Calculated properties

| Formula | Case | Theory | Remark | Result |
|---|---|---|---|---|
| SiH3 adsorbed on Si-terminated C54-TiSi2(111) precovered with 10.3 Cl per nm² | 1.36 nm² cell | rev-vdW-DF2 | the surface itself rearranges; the layer rearranges into a lower form than its reference; the layer has a lower arrangement that the search missed; may include a further rebuilding of the surface | shortest bond from adsorbate Si to surface Si 2.40 Å; silicon–hydrogen bond length in the adsorbate 1.49 Å |
| SiH3SiH2 adsorbed on Si-terminated tetragonal MoSi2(112) precovered with 4.0 N(CH3)2 per nm² | in-plane cell area 1.24 nm² | rev-vdW-DF2 | - | shortest bond from adsorbate Si to surface Si 2.40 Å; silicon–hydrogen bond length in the adsorbate 1.50 Å; Si-Si bond length of the adsorbed species 2.36 Å |